First-principles data

| crystal | space group | theory | volume [Å³/atom] |
|---|---|---|---|
| LaAgOTe | No. 129 | DFT-r2SCAN | 22.4 |
| MgHg₂Cd₂Te₅ | No. 119 | r2SCAN+rVV10 | 34.4 |
| Ba2CuScO4 | P4/mmm | r2SCAN+U | 17.0 |
| ZnHfO3 | R-3c | PBE0 | 11.8 |